single Mo adatom on Co(0001) with both in-plane lattice constants reduced by 1.5%
functional: RPBE
distance to the nearest Co atom (at its lowest site): 2.22 Å
height above the clean surface's outermost atom (at its lowest site): 1.67 Å
Bader charge (at its lowest site): 0.38 e
magnitude of its Hirshfeld spin moment (at its lowest site): 0.92 μB
energy in the hcp hollow less that in the fcc hollow: -0.254 eV